Simulation summary

r2SCAN+rVV10 run on triclinic C11H8BrN3O (space group P-1) finished: mean electron mass = 6.00 electron masses
r2SCAN+rVV10 run on monoclinic C12H6F6N2O (space group C2/c) finished: mean electron mass = 7.60 electron masses
r2SCAN run on monoclinic NbScCd2O6 (space group P21/c) finished: energy of formation = -2.51 eV per atom
r2SCAN run on rhombohedral In3Rh3Mg (space group R-3m) finished: mean Bader basin volume (Mg) = 6.0 Å³, mean Bader basin volume (Rh) = 21.5 Å³, mean Bader basin volume (In) = 18.5 Å³
r2SCAN run on rhombohedral Ni9Hf2Ca (space group R-3m) finished: mean Bader basin volume (Ca) = 11.8 Å³, mean Bader basin volume (Hf) = 13.7 Å³, mean Bader basin volume (Ni) = 13.3 Å³
r2SCAN run on orthorhombic RbLiCmO3 (space group Cmcm) finished: energy of formation = -2.38 eV per atom
r2SCAN+rVV10 run on monoclinic AuCsP2S7 (space group C2/c) finished: field gradient Vzz (Cs) = 4.07 ×10²¹ V/m², field gradient's asymmetry (Cs) = 0.58, quadrupole coupling size (Cs) = 0.337 MHz, highest NQR line (Cs) = 0.070 MHz, field gradient Vzz (P) = -4.25 ×10²¹ V/m², field gradient's asymmetry (P) = 0.41
r2SCAN+rVV10 run on orthorhombic Sn2MgTe3 (space group Fddd) finished: hole mass (along c) = 0.24 m_e, hole mass (along a) = 0.29 m_e, hole mass (along b) = 0.55 m_e
HSE06 run on orthorhombic V3NbSe2S6 (space group Pmm2) finished: computed least direct gap = 0.64 eV
r2SCAN+rVV10 shifted to the HSE06 gap run on monoclinic Y2CeTl3S6 (space group C2/m) finished: computed onset above band gap = 0.51 eV, onset of direct absorption at 10 per μm = 4.97 eV, direct absorption at 589 nm = 0.00 per μm, efficiency of an ideal solar cell 0.5 μm thick by direct absorption = 3.9 %
r2SCAN+rVV10 run on Tl2MnUTe4 (space group P2/m) finished: net moment = 0.88 μB per atom
r2SCAN+U+rVV10 shifted to the HSE06 gap run on monoclinic TiRbCs2Cl6 (space group C2/m) finished: computed onset above band gap = 2.07 eV, onset of direct absorption at 10 per μm = 5.03 eV, direct absorption at 589 nm = 0.00 per μm, efficiency of an ideal solar cell 0.5 μm thick by direct absorption = 0.8 %